{"compound": "Au5Zn5Al2", "space_group": "R-3m", "method": "r²SCAN", "interband part of Im ε(ω) at a photon energy of 0.5 eV": 71, "interband part of Im ε(ω) at a photon energy of 0.75 eV": 56, "interband part of Im ε(ω) at a photon energy of 1 eV": 48, "interband part of Im ε(ω) at a photon energy of 1.25 eV": 38, "interband part of Im ε(ω) at a photon energy of 1.5 eV": 32, "interband part of Im ε(ω) at a photon energy of 2 eV": 24}